{"formula": "defect chalcopyrite HgIn2Te4", "sg": "I-4", "case": "temperature: 300, carriers: electrons, doping: 19", "xc": "DFT-r2SCAN", "AMSET electron mobility along the second-best axis at room temperature [cm²/(V s)]": 542, "polar optical phonon (POP) fraction of intrinsic electron scattering at room temperature [%]": 97, "1/τ_POP (electrons, pure crystal, 300 K) [per ps]": 30.8, "electron mobility at n = 10¹⁹ cm⁻³ and 300 K (AMSET) [cm²/(V s)]": 581, "n-type electrical conductivity from AMSET at a carrier density of 10¹⁹ cm⁻³ and T = 300 K [S/cm]": 931, "conduction-band deformation potential [eV]": 3.8}
{"formula": "Cs2TiI6", "sg": "Fm-3m", "case": "temperature: 300, carriers: electrons, doping: 19", "xc": "DFT-r2SCAN", "AMSET electron mobility along the second-best axis at room temperature [cm²/(V s)]": 2, "polar optical phonon (POP) fraction of intrinsic electron scattering at room temperature [%]": 100, "1/τ_POP (electrons, pure crystal, 300 K) [per ps]": 449.6, "electron mobility at n = 10¹⁹ cm⁻³ and 300 K (AMSET) [cm²/(V s)]": 3, "n-type electrical conductivity from AMSET at a carrier density of 10¹⁹ cm⁻³ and T = 300 K [S/cm]": 5.00, "peak dimensionless figure of merit for electron carriers at room temperature with an assumed phonon thermal conductivity κ_ph": 0.35}
{"formula": "cubic Sc2CdS4", "sg": "Fd-3m", "case": "temperature: 300, carriers: electrons, doping: 19", "xc": "DFT-r2SCAN", "AMSET electron mobility along the second-best axis at room temperature [cm²/(V s)]": 114, "polar optical phonon (POP) fraction of intrinsic electron scattering at room temperature [%]": 100, "1/τ_POP (electrons, pure crystal, 300 K) [per ps]": 46.9, "electron mobility at n = 10¹⁹ cm⁻³ and 300 K (AMSET) [cm²/(V s)]": 131, "n-type electrical conductivity from AMSET at a carrier density of 10¹⁹ cm⁻³ and T = 300 K [S/cm]": 209, "peak dimensionless figure of merit for electron carriers at room temperature with an assumed phonon thermal conductivity κ_ph": 0.13}